Calculated properties

We ran r2SCAN+rVV10 on Y2In3PuTe6 (C2/m, #12) and found that its principal component of the electric field gradient at the yttrium site is -0.48 ×10²¹ V/m² and its η of the EFG at Y is 0.10. We ran r2SCAN meta-GGA on Mn4Fe2Ga3 (P-3m1) and found that its principal component of the electric field gradient at the iron site is 2.80 ×10²¹ V/m² and its η of the EFG at Fe is 0.00. When CdSbS2Cl (Pnma, #62) is calculated with r2SCAN meta-GGA, the principal component of the electric field gradient at the chlorine site is -8.12 ×10²¹ V/m², the η of the EFG at Cl is 0.36, the absolute value of the nuclear quadrupole coupling constant of chlorine is 16.0 MHz and the max. NQR freq. (Cl) is 8.19 MHz. When Y3ScS6 (R-3, #148) is calculated with r2SCAN meta-GGA, the principal component of the electric field gradient at the yttrium site is -4.96 ×10²¹ V/m² and the η of the EFG at Y is 0.34. We ran r2SCAN meta-GGA on LaScMn2Si2C (Cm, #8) and found that its principal component of the electric field gradient at the lanthanum site is 3.99 ×10²¹ V/m², its η of the EFG at La is 0.76, its absolute value of the nuclear quadrupole coupling constant of lanthanum is 19.9 MHz, its max. NQR freq. (La) is 4.00 MHz, its principal component of the electric field gradient at the scandium site is -2.09 ×10²¹ V/m² and its η of the EFG at Sc is 0.50. When K2TiOSe2 (C2/m) is calculated with r2SCAN+rVV10, the principal component of the electric field gradient at the titanium site is 4.71 ×10²¹ V/m², the η of the EFG at Ti is 0.89, the absolute value of the nuclear quadrupole coupling constant of titanium is 28.1 MHz, the max. NQR freq. (Ti) is 5.52 MHz, the principal component of the electric field gradient at the oxygen site is -0.90 ×10²¹ V/m² and the η of the EFG at O is 0.77. We ran r2SCAN meta-GGA on Y2Ru2Zn (Immm, #71) and found that its principal component of the electric field gradient at the zinc site is 8.46 ×10²¹ V/m², its η of the EFG at Zn is 0.54, its absolute value of the nuclear quadrupole coupling constant of zinc is 24.9 MHz and its max. NQR freq. (Zn) is 7.12 MHz. We ran r2SCAN+U on Li2NpCl6 (P42/mnm, #136) and found that its principal component of the electric field gradient at the lithium site is -0.021 ×10²¹ V/m², its η of the EFG at Li is 0.73, its absolute value of the nuclear quadrupole coupling constant of lithium is 0.020 MHz and its max. NQR freq. (Li) is 0.011 MHz. When Ba2Al4Ge3Si (P-4m2, #115) is calculated with r2SCAN meta-GGA, the principal component of the electric field gradient at the barium site is 0.19 ×10²¹ V/m², the η of the EFG at Ba is 0.62, the absolute value of the nuclear quadrupole coupling constant of barium is 1.09 MHz, the max. NQR freq. (Ba) is 0.577 MHz, the principal component of the electric field gradient at the silicon site is -3.42 ×10²¹ V/m² and the η of the EFG at Si is 0.00. We ran r2SCAN meta-GGA on Ag5PS4Cl2 (Amm2, #38) and found that its principal component of the electric field gradient at the phosphorus site is -0.34 ×10²¹ V/m², its η of the EFG at P is 0.80, its principal component of the electric field gradient at the chlorine site is -6.78 ×10²¹ V/m², its η of the EFG at Cl is 0.25, its absolute value of the nuclear quadrupole coupling constant of chlorine is 13.4 MHz and its max. NQR freq. (Cl) is 6.77 MHz. When AlWO4 (Cmmm) is calculated with r2SCAN+U, the principal component of the electric field gradient at the aluminum site is 1.13 ×10²¹ V/m², the η of the EFG at Al is 0.98, the absolute value of the nuclear quadrupole coupling constant of aluminum is 4.02 MHz, the max. NQR freq. (Al) is 1.07 MHz, the principal component of the electric field gradient at the tungsten site is 4.91 ×10²¹ V/m² and the η of the EFG at W is 0.46. We ran r2SCAN+rVV10 on Fr2CrS2 (Ibam) and found that its principal component of the electric field gradient at the francium site is -12.6 ×10²¹ V/m², its η of the EFG at Fr is 0.50, its principal component of the electric field gradient at the chromium site is -3.34 ×10²¹ V/m², its η of the EFG at Cr is 0.37, its absolute value of the nuclear quadrupole coupling constant of chromium is 12.1 MHz and its max. NQR freq. (Cr) is 6.20 MHz. We ran r2SCAN meta-GGA on Rh2AgB (P-3m1, #164) and found that its principal component of the electric field gradient at the rhodium site is -1.63 ×10²¹ V/m², its η of the EFG at Rh is 0.00, its principal component of the electric field gradient at the silver site is -2.70 ×10²¹ V/m², its η of the EFG at Ag is 0.00 and its principal component of the electric field gradient at the boron site is 0.00 ×10²¹ V/m². When RbCeCo2Cl8 (R-3, #148) is calculated with r2SCAN+U+rVV10, the principal component of the electric field gradient at the rubidium site is 0.94 ×10²¹ V/m², the η of the EFG at Rb is 0.00, the absolute value of the nuclear quadrupole coupling constant of rubidium is 3.02 MHz, the max. NQR freq. (Rb) is 1.51 MHz, the principal component of the electric field gradient at the cobalt site is 0.70 ×10²¹ V/m² and the η of the EFG at Co is 0.00. We ran r2SCAN+rVV10 on C28H26Cu2N6S4 (P-1) and found that its principal component of the electric field gradient at the copper site is -4.26 ×10²¹ V/m², its η of the EFG at Cu is 0.56, its absolute value of the nuclear quadrupole coupling constant of copper is 22.7 MHz and its max. NQR freq. (Cu) is 11.9 MHz. When C13H14N2O3S (P-1, #2) is calculated with r2SCAN+rVV10, the principal component of the electric field gradient at the sulfur site is 21.0 ×10²¹ V/m², the η of the EFG at S is 0.58, the absolute value of the nuclear quadrupole coupling constant of sulfur is 35.3 MHz and the max. NQR freq. (S) is 18.6 MHz. When La5CS4 (I4/m, #87) is calculated with r2SCAN meta-GGA, the principal component of the electric field gradient at the carbon site is 1.32 ×10²¹ V/m², the η of the EFG at C is 0.00, the principal component of the electric field gradient at the sulfur site is 1.12 ×10²¹ V/m², the η of the EFG at S is 0.53, the absolute value of the nuclear quadrupole coupling constant of sulfur is 1.87 MHz and the max. NQR freq. (S) is 0.980 MHz. When Sc3TiNi4 (P4/mmm) is calculated with r2SCAN meta-GGA, the principal component of the electric field gradient at the titanium site is 2.45 ×10²¹ V/m², the η of the EFG at Ti is 0.00, the absolute value of the nuclear quadrupole coupling constant of titanium is 14.6 MHz and the max. NQR freq. (Ti) is 3.14 MHz. We ran r2SCAN+rVV10 on PdS2 (P21/c, #14) and found that its principal component of the electric field gradient at the sulfur site is 18.5 ×10²¹ V/m², its η of the EFG at S is 0.57, its absolute value of the nuclear quadrupole coupling constant of sulfur is 31.0 MHz and its max. NQR freq. (S) is 16.3 MHz. When La2CuAl (Imm2, #44) is calculated with r2SCAN meta-GGA, the principal component of the electric field gradient at the copper site is -1.72 ×10²¹ V/m², the η of the EFG at Cu is 0.45, the absolute value of the nuclear quadrupole coupling constant of copper is 9.14 MHz, the max. NQR freq. (Cu) is 4.72 MHz, the principal component of the electric field gradient at the aluminum site is 1.37 ×10²¹ V/m² and the η of the EFG at Al is 0.75. When PdAg3 (Pm-3m) is calculated with r2SCAN meta-GGA, the principal component of the electric field gradient at the palladium site is 0.00 ×10²¹ V/m², the principal component of the electric field gradient at the silver site is 3.41 ×10²¹ V/m² and the η of the EFG at Ag is 0.00. We ran r2SCAN+rVV10 on C24H16Cd2N18 (P-1, #2) and found that its principal component of the electric field gradient at the cadmium site is -3.62 ×10²¹ V/m² and its η of the EFG at Cd is 0.75. When Cs2SnAs2Se9 (P21, #4) is calculated with r2SCAN+rVV10, the principal component of the electric field gradient at the tin site is -2.76 ×10²¹ V/m² and the η of the EFG at Sn is 0.02. We ran r2SCAN meta-GGA on La3Pt2ZnIn3 (P-62m) and found that its principal component of the electric field gradient at the lanthanum site is -7.92 ×10²¹ V/m², its η of the EFG at La is 0.35, its absolute value of the nuclear quadrupole coupling constant of lanthanum is 39.4 MHz, its max. NQR freq. (La) is 8.34 MHz, its principal component of the electric field gradient at the zinc site is -1.56 ×10²¹ V/m² and its η of the EFG at Zn is 0.00.